crystal, case, functional, remark, result
Mo in place of one Zr atom 4.6 Å below the Si-terminated ZrSi2(021) surface, axes c < a < b, RPBE on rescaled rev-vdW-DF2 geometries, the same calculation in rev-vdW-DF2 missed its lab check on pure metals, "substitution energy (Mo taken from solid Mo, Zr returned to solid Zr) 1.76 eV"
"Ag_Si in NiSi(111) (Ni/Si-terminated, site depth 0.3 Å)", axes chosen so that b < a < c, BEEF-vdW on rescaled rev-vdW-DF2 geometries, the same calculation in rev-vdW-DF2 missed its lab check on pure metals, "substitution energy (Ag taken from solid Ag, Si returned to solid Si) 0.82 eV; segregation energy (from the like site 4.9 Å deep, negative if this site is favored) -1.03 eV"
"N_Mo in MoSi2(112) (tetragonal, Si-terminated, site depth 5.0 Å)", N moves off-site on relaxation, r2SCAN+rVV10 on rescaled rev-vdW-DF2 geometries, the same calculation in rev-vdW-DF2 missed its lab check on pure metals, "substitution energy (N taken from gaseous NH3 minus 3/2 H2, Mo returned to solid Mo) 5.31 eV"
O_Si defect 0.6 Å beneath the Ni-terminated (100) surface of δ-Ni2Si, axes chosen so that b < a < c, RPBE on rescaled rev-vdW-DF2 geometries, the same calculation in rev-vdW-DF2 missed its lab check on pure metals; the clean slab may be magnetic, "substitution energy (O taken from gaseous H2O minus H2, Si returned to solid Si) 2.52 eV"
Al in place of one Ni atom in the top plane of the ferromagnetic Ni(111) surface, -, r2SCAN+rVV10 on rescaled rev-vdW-DF2 geometries, the same calculation in rev-vdW-DF2 missed its lab check on pure metals, "substitution energy (Al taken from solid Al, Ni returned to ferromagnetic solid Ni) -1.62 eV; segregation energy (from the like site 4.0 Å deep, negative if this site is favored) -0.18 eV"
Ag in place of one Ru atom 0.8 Å below the stepped Ru(10-15) surface, -, rev-vdW-DF2, this method missed its lab check on pure metals, "substitution energy (Ag taken from solid Ag, Ru returned to solid Ru) 0.40 eV; segregation energy (from the like site 3.9 Å deep, negative if this site is favored) -1.28 eV"
"Ru_Si in CoSi2(110) (Co/Si-terminated, site depth 1.9 Å)", -, rev-vdW-DF2, this method missed its lab check on pure metals, "substitution energy (Ru taken from solid Ru, Si returned to solid Si) 0.95 eV; segregation energy (from the like site 3.8 Å deep, negative if this site is favored) 0.10 eV"
B in place of one Ta atom 1.2 Å below the Si-terminated TaSi2(10-12) surface, B relaxes off the site, BEEF-vdW on rescaled rev-vdW-DF2 geometries, "the same calculation in rev-vdW-DF2 missed its lab check on pure metals; metastable, as the impurity lies over 1 eV lower away from the site", "substitution energy (B taken from gaseous BH3 minus 3/2 H2, Ta returned to solid Ta) 2.53 eV"
single F-for-Mo substitution in the uppermost atomic plane of Mo(100), F moves off-site on relaxation, RPBE on rescaled rev-vdW-DF2 geometries, "the same calculation in rev-vdW-DF2 missed its lab check on pure metals; metastable, as the impurity lies lower away from the site", "substitution energy (F taken from gaseous HF minus ½ H2, Mo returned to solid Mo) -0.17 eV; segregation energy (from the like site 4.6 Å deep, negative if this site is favored) -4.59 eV"
substitutional Pt at a top-layer Al site of the Al-terminated θ-CuAl2(001) surface, Pt moves off-site on relaxation, BEEF-vdW on rescaled rev-vdW-DF2 geometries, the same calculation in rev-vdW-DF2 missed its lab check on pure metals, "substitution energy (Pt taken from solid Pt, Al returned to solid Al) -1.16 eV; segregation energy (from the like site 4.7 Å deep, negative if this site is favored) -0.15 eV"
amorphous Ru50Ti50 with one Ru atom replaced by Cu, mean value over the sites sampled, RPBE on r2SCAN geometries, not checked against measurements; a learned potential made the glass, substitution energy (against bulk Cu and bulk Ru) 0.44 eV
amorphous Ti42Si8N50 with one Ti atom replaced by W, mean value over the sites sampled, r2SCAN, not checked against measurements; a learned potential made the glass, substitution energy (against bulk W and bulk Ti) 2.83 eV